one Zn dopant at a first-layer Rh lattice site of the Rh(111) slab by RPBE on rescaled rev-vdW-DF2 geometries (remark: the same calculation in rev-vdW-DF2 missed its lab check on pure metals) => energy to replace one rhodium atom with zinc using the elemental solids as reservoirs -0.95 eV, segregation energy relative to the equivalent site 4.3 Å below the surface (negative if this site is favored) -0.66 eV
substitutional Mg at a site 4.1 Å below the Cu(111) surface by BEEF-vdW on rescaled rev-vdW-DF2 geometries (remark: the same calculation in rev-vdW-DF2 missed its lab check on pure metals) => energy to replace one copper atom with magnesium using the elemental solids as reservoirs -0.13 eV
S_W defect 5.1 Å beneath the Si-terminated surface of tetragonal WSi2(112), off-site relaxation of S by RPBE on rescaled rev-vdW-DF2 geometries (remark: the same calculation in rev-vdW-DF2 missed its lab check on pure metals) => substitution energy of S for W (S referenced to gas-phase H2S minus H2, W to solid W) 4.61 eV
substitutional Cu at a site 2.2 Å below the Ta(110) surface by BEEF-vdW on rescaled rev-vdW-DF2 geometries (remark: the same calculation in rev-vdW-DF2 missed its lab check on pure metals) => energy to replace one tantalum atom with copper using the elemental solids as reservoirs 0.98 eV, segregation energy relative to the equivalent site 4.6 Å below the surface (negative if this site is favored) 0.28 eV
single Cu impurity on a lattice site in the uppermost plane of the stepped (211) surface of Ir by rev-vdW-DF2 (remark: this method missed its lab check on pure metals) => energy to replace one iridium atom with copper using the elemental solids as reservoirs -0.50 eV, segregation energy relative to the equivalent site 4.6 Å below the surface (negative if this site is favored) -1.09 eV
single Hf impurity on a lattice site in the uppermost plane of the stepped (10-15) surface of Ru by RPBE on rescaled rev-vdW-DF2 geometries (remark: the same calculation in rev-vdW-DF2 missed its lab check on pure metals) => energy to replace one ruthenium atom with hafnium using the elemental solids as reservoirs -1.63 eV, segregation energy relative to the equivalent site 3.9 Å below the surface (negative if this site is favored) -0.77 eV
Ga substituting for one Rh atom at a depth of 0.2 Å in Al/Rh-terminated RhAl(110) by RPBE on rescaled rev-vdW-DF2 geometries (remark: the same calculation in rev-vdW-DF2 missed its lab check on pure metals) => substitutional incorporation energy (Ga source: gaseous GaH3 minus 3/2 H2, Rh sink: crystalline Rh) -0.14 eV, segregation energy relative to the equivalent site 4.3 Å below the surface (negative if this site is favored) -1.95 eV
Mg in place of one Si atom in the top plane of the Si-terminated MnP-type RhSi(011) surface, unit cell with b < a < c by BEEF-vdW on rescaled rev-vdW-DF2 geometries (remark: the same calculation in rev-vdW-DF2 missed its lab check on pure metals) => energy to replace one silicon atom with magnesium using the elemental solids as reservoirs 0.33 eV, segregation energy relative to the equivalent site 4.2 Å below the surface (negative if this site is favored) -1.09 eV